DFT results

At the DFT (r2SCAN) level, the bcc Mo(110) / B32 LiAl(110) junction (listed from the bottom up, matched at 4:1 surface cells, strained by up to 0.3%, close-packed rows parallel) (remark: an idealized interface) shows an areal Bader charge density of the bottom Mo of -4.4 e/nm² and a net Bader charge per area of the upper LiAl of 4.4 e/nm².
At the r2SCAN+rVV10 level, the bcc Mo(110) / one sheet of graphene / bcc W(110) junction (listed from the bottom up, matched at 8:11:8 surface cells, strained by up to 2.3%, each crystal's close-packed rows turned from the last one's by 11° then 11°, taking the sheet's zigzag rows) (remark: an idealized interface; a layer is distorted or partly rebuilt) shows an areal Bader charge density of the bottom Mo of 3.9 e/nm², a net Bader charge per area of the graphene of -8.0 e/nm² and a net charge per unit area of the top W from Bader analysis of 4.1 e/nm².